Simulation summary

r2SCAN+D4 predicts that AlSiTa in Cmcm, no. 63 has a bulk modulus of 169 GPa.